Computed values

We ran GLLB-SC on Li₂TaAsO₆ [R3, No. 146] and found that its electron effective mass m* is 0.70 m_e. We ran DFT (LDA) on ScB₇N₈ [Cm, No. 8] (remark: doubtful) and found that its electron effective mass m* is 3.59 m_e. When BAl5P6 [Cm] is calculated with rSCAN, the electron effective mass m* is 0.39 m_e. We ran DFT-r2SCAN on Mg₃Y₂P₄ [P4̄3m, No. 215] and found that its electron effective mass m* is 0.44 m_e. When Cs₂CuScI₆ [Fm3̄m, No. 225] is calculated with DFT-PBE, the electron effective mass m* is 0.50 m_e. We ran DFT-r2SCAN on rock-salt RbBr [Fm-3m] (+1% biaxial strain in the (001) plane) and found that its electron effective mass m* is 0.37 m_e. When Ba₃Si₆N₄O₉ [P3, No. 143] (-3% biaxial strain in the (0001) plane) is calculated with DFT-PBEsol, the electron effective mass m* is 0.45 m_e. We ran DFT-PBE on InGaScAlSe₆ [R3, No. 146] and found that its electron effective mass m* is 0.28 m_e. We ran DFT-PBEsol on CdMgZn₂Se₄ [P4̄2m, No. 111] and found that its electron effective mass m* is 0.10 m_e. We ran PBE+D3 on SnGeSi₄N₈ [Pm, No. 6] (-2.4% uniaxial strain along [100]) and found that its electron effective mass m* is 0.47 m_e. When Sn4SOSeTe [Pm] is calculated with rVV10 (remark: doubtful: the gap is so narrow that the bands may be inverted), the electron effective mass m* is 0.25 m_e. When SnSSe [Cc, No. 9] (+0.8% uniaxial strain along [010]) is calculated with DFT-PBE, the electron effective mass m* is 0.33 m_e. When Sc₂InN₃ [Immm, No. 71] (-1.2% uniaxial strain along [100]) is calculated with DFT (LDA), the electron effective mass m* is 0.39 m_e. We ran DFT-PBE on InGaAlP₃ [P3m1, No. 156] and found that its electron effective mass m* is 0.11 m_e. When Pb₂SnTiO₆ [P4/mmm, No. 123] (at 2 GPa) is calculated with DFT-PBE (remark: doubtful), the electron effective mass m* is 0.70 m_e. When BaPbHf₂O₆ [Pmm2, No. 25] (+2.4% uniaxial strain along [001], other dimensions held) is calculated with DFT-PBEsol, the electron effective mass m* is 1.01 m_e.